Simulation summary

## Ba2Al2Si2O8Te in R-3, No. 148, (0001)-oriented surface
r2SCAN results
γ_surf: 0.67 J m⁻²

## Ru3Rh in P-3m1, No. 164, (0001)-oriented surface
r2SCAN results
γ_surf: 2.14 J m⁻²

## LiCaYMg3N4 in P3m1, (01-12) surface
r2SCAN+rVV10 results
remark: may be polar
γ_surf: 1.28 J m⁻²

## TiF4 in P1, No. 1, (211)-oriented surface
r2SCAN+U+rVV10 results
γ_surf: 0.23 J m⁻²

## Sr4AcAsSe4 in P21/m, No. 11, (20-1)-oriented surface
r2SCAN+rVV10 results
γ_surf: 0.62 J m⁻²

## wurtzite BAs in P63mc, (11-20) surface
r2SCAN results
γ_surf: 1.33 J m⁻²

## NaCuSnTeSe in Pnma, No. 62, (001)-oriented surface
r2SCAN results
γ_surf: 0.20 J m⁻²

## ThSi3N in P-3m1, No. 164, (10-10)-oriented surface
r2SCAN results
γ_surf: 1.31 J m⁻²